DFT results

[r2SCAN ΔSCF on r2SCAN+rVV10 geometries] bare, unpassivated (100) TiN, surface Ti atom (bonded to 5 N, and to F of the adsorbate; level with the adsorbate-free surface's top heavy atom; one of 4 alike) beside intact adsorbed TiF4, θ = 0.86 nm⁻² (remark: its lab check passed, but had no case like this; its calibration, in a metal, may not carry over): core-level Ti 2p3/2 binding energy (from the Fermi level, calibrated to one measured line) = 454.92 eV
[PBEsol ΔSCF on r2SCAN+rVV10 geometries] clean (001)-oriented C54 TiSi2 surface, surface Ti atom (bonded to 10 Si, and to C of the adsorbate; 2.1 Å below the adsorbate-free surface's top heavy atom) beside reacted CF (split into C (on Si and Ti) and F (on Ti)), θ = 0.64 nm⁻² (remark: its lab check passed, but had no case like this; the thin slab distorts; the surface is metastable, as it has a lower form; its calibration, in a metal, may not carry over; other products may be lower): core-level Ti 2p3/2 binding energy (from the Fermi level, calibrated to one measured line) = 453.69 eV